Computed values

1. KCuI₄ (space group No. 8): r²SCAN+rVV10, from the optical spectrum free-carrier plasma frequency ωp 4.03 eV
2. AgIBr (space group No. 2): r²SCAN, from the optical spectrum free-carrier plasma frequency ωp 3.30 eV